monoclinic CaKBrI2(100) surface (P2_1/m, #11), 17.5 Å film | r²SCAN | IP: 6.62 eV
hexagonal MgO(11-20) surface (P6_3mc, #186), 6.5 Å film | r²SCAN | IP: 5.82 eV; vs observed: MgO (Fm-3m): ionisation energy = 6.7 eV (MIES)
monoclinic Bi2RbCsS4(100) surface (C2, #5), 11.8 Å film | LDA | IP: 4.95 eV
monoclinic TlCsF2(001) surface (C2/m, #12), 10.8 Å film | HSE06 | IP: 6.30 eV
monoclinic Ba4SbI5(010) surface (C2/m, #12), 10.1 Å film | PBEsol | IP: 3.72 eV
GeO, Al substituting for Ge in a sheet, 12.5% Al | PBEsol (remark: doubtful) | IP: 4.12 eV
Y2CrMnO6 (P21/c), (010) surface, 8.5 Å film | r²SCAN+rVV10 (remark: not the ground state) | IP: 4.71 eV
orthorhombic ScSCl (Pmmn, #59), atomically thin sheet, 1 layer | HSE06+D3 | IP: 7.38 eV
triclinic Te2As2S (P-1, #2), atomically thin sheet, 2 layers | HSE06+D3(BJ) | IP: 5.52 eV
orthorhombic ordered ZrS0.5Se1.5 (Pmn2_1, #31), atomically thin sheet, 1 layer | HSEsol | IP: 6.29 eV
tetragonal AgDyTe2(001) surface (P-42_1m, #113), 4.7 Å film | HSE06 | IP: 6.31 eV
monoclinic Cu2GeO3(010) surface (Cc, #9), 15.9 Å film | r²SCAN (remark: doubtful: the cells may differ in a second way, such as a distortion that only some of them made, so their differences needn't come from the stated change) | IP: 5.50 eV